First-principles data

ordered LaPd2Ga0.5Al1.5 (space group P-4m2, tetragonal), -2.4% uniaxial strain along [001]; r2SCAN; volume per atom: 19.6 Å^3/atom
Mn-Fe-Co compound Mn2Fe3Co3 (space group R-3m, rhombohedral); r2SCAN; magnetic moment: 2.57 μ_B/atom
tetragonal SiS2, at 1.5 GPa; DD-PBE0; computed smallest valence-to-conduction band gap at the same k-point: 4.506 eV
W2CrTe4Se2 (space group P3m1, trigonal), spins alternating (0001) planes; r2SCAN+rVV10 (remark: doubtful: the cells may differ in a second way, such as a distortion that only some of them made, so their differences needn't come from the stated change); total energy with respect to the ferromagnetically initialized calculation: -0.13 meV per Cr atom